DFT results

Ga2AlAs3 (P3m1), neutral Al vacancy, under +3% of biaxial strain in the (0001) plane ({111} on the underlying cubic axes), 24-atom cell by PBEsol -> mean outward shift of the defect site's first shell of neighbours -0.134 Å, largest shift of a host atom 0.313 Å
Ti₂AlC MAX phase (P6₃/mmc, hexagonal), neutral C vacancy, 32-atom supercell by PBEsol -> mean outward shift of the defect site's first shell of neighbours 0.061 Å, largest shift of a host atom 0.061 Å